First-principles data

r2SCAN meta-GGA gives Zn4La2GeSi3 (P-4m2) an absorptive part of the interband relative permittivity at 0.5 eV of 42, an absorptive part of the interband relative permittivity at 0.75 eV of 41, an absorptive part of the interband relative permittivity at 1 eV of 35, an absorptive part of the interband relative permittivity at 1.25 eV of 26, an absorptive part of the interband relative permittivity at 1.5 eV of 29 and an absorptive part of the interband relative permittivity at 2 eV of 27.

r2SCAN+rVV10 gives 1T-manganese diselenide an absorptive part of the interband relative permittivity at 0.5 eV of 14, an absorptive part of the interband relative permittivity at 0.75 eV of 17, an absorptive part of the interband relative permittivity at 1 eV of 17, an absorptive part of the interband relative permittivity at 1.25 eV of 17, an absorptive part of the interband relative permittivity at 1.5 eV of 14 and an absorptive part of the interband relative permittivity at 2 eV of 14.

r2SCAN+rVV10 predicts that Zr4PTe4 (C2/m) has an absorptive part of the interband relative permittivity at 3 eV of 9.5 and an absorptive part of the interband relative permittivity at 5 eV of 10.

r2SCAN+rVV10 gives BiInS2 (bismuth indium sulfide) (R-3m) an absorptive part of the interband relative permittivity at 0.5 eV of 9.5, an absorptive part of the interband relative permittivity at 0.75 eV of 11, an absorptive part of the interband relative permittivity at 1 eV of 12, an absorptive part of the interband relative permittivity at 1.25 eV of 17, an absorptive part of the interband relative permittivity at 1.5 eV of 18 and an absorptive part of the interband relative permittivity at 2 eV of 29.

r2SCAN meta-GGA predicts that BiCrS2 (bismuth chromium sulfide) (R-3m) has an absorptive part of the interband relative permittivity at 3 eV of 12 and an absorptive part of the interband relative permittivity at 5 eV of 7.0.

r2SCAN meta-GGA gives SrCa4Rh (Immm) an absorptive part of the interband relative permittivity at 3 eV of 3.9 and an absorptive part of the interband relative permittivity at 5 eV of 2.3.

r2SCAN meta-GGA predicts that the Ba-Zn-Ga compound Ba2Zn6Ga3 (P-62m) has an absorptive part of the interband relative permittivity at 3 eV of 17 and an absorptive part of the interband relative permittivity at 5 eV of 4.7.

r2SCAN+rVV10 gives BiSnTe2 (Cmcm) an absorptive part of the interband relative permittivity at 0.5 eV of 83, an absorptive part of the interband relative permittivity at 0.75 eV of 48, an absorptive part of the interband relative permittivity at 1 eV of 43, an absorptive part of the interband relative permittivity at 1.25 eV of 41, an absorptive part of the interband relative permittivity at 1.5 eV of 37 and an absorptive part of the interband relative permittivity at 2 eV of 37.